Formula, Case, Functional, "Closest carbon–sulfur distance, charge state +2 [Å]", "C displacement from the ideal lattice site, charge state +2 [Å]", "Closest carbon–sulfur distance, charge state +1 [Å]", "C displacement from the ideal lattice site, charge state +1 [Å]", "Closest carbon–sulfur distance, charge state 0 [Å]", "C displacement from the ideal lattice site, charge state 0 [Å]"
zinc-blende cadmium sulfide, C at the Cd position (CCd), HSE06, 1.71, 0.87, 1.78, 0.72, 1.69, 1.96